* Al6 Ni1 Ru5 (Immm, orthorhombic): DFT-r2SCAN crystallographic density D_x 7.70 g/cc, energy above the convex hull of competing phases 8 meV atom⁻¹, cohesive energy 5.55 eV/atom, density of states at the Fermi level 0.65 per eV per atom
* NiO (Fm-3m): r²SCAN+rVV10 crystallographic density D_x 6.94 g/cc, cohesive energy 5.09 eV/atom [measured: density = 6.8 g/cm³ (NaCl type, pycnometry), cohesive energy = 4.7237 eV per atom (cubic, 0 K)]
* Cr8 Cu7 Mn1 O32 (P1̄, triclinic): r²SCANh crystallographic density D_x 4.21 g/cc, energy above the convex hull of competing phases 25 meV atom⁻¹
* Al2 O7 Sb2 Sr1 (R32, rhombohedral): DFT-r2SCAN crystallographic density D_x 4.26 g/cc, energy above the convex hull of competing phases 25 meV atom⁻¹, cohesive energy 5.36 eV/atom
* Lu1 Pd3 (Pm3̄m, cubic): DFT-r2SCAN crystallographic density D_x 12.36 g/cc, energy above the convex hull of competing phases -156 meV atom⁻¹, cohesive energy 5.08 eV/atom, density of states at the Fermi level 0.50 per eV per atom
* C48 Cr47 W1 (P6̄2m, hexagonal): DFT-r2SCAN crystallographic density D_x 6.73 g/cc, energy above the convex hull of competing phases 93 meV atom⁻¹, cohesive energy 5.51 eV/atom, density of states at the Fermi level 0.29 per eV per atom
* C6 Ga6 Li1 Ti18 (Cm, monoclinic), spin-paired calculation: DFT-r2SCAN crystallographic density D_x 5.21 g/cc, cohesive energy 5.44 eV/atom, density of states at the Fermi level 0.568 per eV per atom
* Cs2NaGaP2 (Ibam): DFT-r2SCAN crystallographic density D_x 3.95 g/cc, energy above the convex hull of competing phases -33 meV atom⁻¹, cohesive energy 2.61 eV/atom [measured: Cs2NaGaP2 (phase not stated): density = 4.01 g/cm³ (orthorhombic, X-ray density)]